Calculations on CrBF₅ (C2/c, No. 15) with r2SCAN+U yield an enthalpy of formation of -2.91 eV atom⁻¹.
Calculations on SrTl₄Cl₆ (R3̄c, No. 167) with r2SCAN+rVV10 yield a volume of 30.8 A^3/atom.
With DFT (PBEsol), we obtain for AgHg2 (I4/mcm) an enthalpy of formation of 0.03 eV atom⁻¹.
Calculations on Pt₃NaB (P6/mmm, No. 191) with DFT (PBEsol) yield a modulus of rigidity of 41 GPa and a tensile modulus of 114 GPa.
With r2SCAN+rVV10, we obtain for Pt₂TlS₃ (P3̄m1, No. 164) an enthalpy of formation of -0.54 eV atom⁻¹.
With r2SCAN+rVV10, we obtain for CuRh₂Sb (I4/mmm, No. 139) a theoretical E_g of 0.00 eV.
Calculations on V₂Ti₃Ge₃ (P6₃/mcm, No. 193) (treated as non-magnetic) with r2SCAN+rVV10 yield an enthalpy of formation of -0.69 eV atom⁻¹.
With DFT (r2SCAN), we obtain for Gd2O2(CN2) (P-3m1) a volume of 14.5 A^3/atom.